Computed values

Q: What does r2SCAN give for Heusler Co2TiAl(111)?
A: The surface formation energy is 2.86 J/m².

Task: estimate the r2SCAN result for O6 Pb1 Ti2 (C2/m, No. 12).
Answer: volume per atom 12.1 Å³/atom